Simulation summary

Formula, Case, Functional, Remark, Result
the reaction SiClOC(CH3)(CHC(CH3)(O))* → acac* + SiCl* on Si-terminated MnP-type RhSi(011) (axes b < a < c), acac: acetylacetonate, harmonic transition-state theory on optB88-vdW//rev-vdW-DF2, the same calculation in rev-vdW-DF2 missed its lab check on barriers, "200 °C forward rate constant, log10(k/s⁻¹) 0.7; 300 °C forward rate constant, log10(k/s⁻¹) 3.2; 400 °C forward rate constant, log10(k/s⁻¹) 4.9; log10 of the site-normalized backward rate constant in s⁻¹ at unit coverages, 300 °C 11.9"
reaction Ir(Me-amd)(CO)2* → Ir(CH3NC(CH3)NCH2)(CO)2* + H* on Ir(111), "Me-amd: N,N'-dimethylacetamidinate", harmonic transition-state theory on optB88-vdW//rev-vdW-DF2, "the same calculation in rev-vdW-DF2 missed its lab check on barriers; the barrier may be too low, as DFT didn't follow the whole path", "200 °C forward rate constant, log10(k/s⁻¹) 5.6; 300 °C forward rate constant, log10(k/s⁻¹) 6.3; 400 °C forward rate constant, log10(k/s⁻¹) 6.8; log10 of the site-normalized backward rate constant in s⁻¹ at unit coverages, 300 °C 5.8; log10 of the reactive sticking coefficient at 300 °C 0.0"
reaction cyclo[C(CH2CH3)(O)CHCHCHCHCH]* → PhEt* + O* on Ru(0001), PhEt: ethylbenzene, harmonic transition-state theory on rev-vdW-DF2, this method missed its lab check on barriers, "200 °C forward rate constant, log10(k/s⁻¹) 9.3; 300 °C forward rate constant, log10(k/s⁻¹) 10.0; 400 °C forward rate constant, log10(k/s⁻¹) 10.4; log10 of the site-normalized backward rate constant in s⁻¹ at unit coverages, 300 °C -3.3"
"SiClOCH(CH3)2* → CH3CH(CH3)O* + SiCl* on TiSi2(021) (C49, Si-term., a < c < b)", -, harmonic transition-state theory on optB88-vdW//rev-vdW-DF2, the same calculation in rev-vdW-DF2 missed its lab check on barriers, "200 °C forward rate constant, log10(k/s⁻¹) 8.0; 300 °C forward rate constant, log10(k/s⁻¹) 8.8; 400 °C forward rate constant, log10(k/s⁻¹) 9.4; log10 of the site-normalized backward rate constant in s⁻¹ at unit coverages, 300 °C 3.7"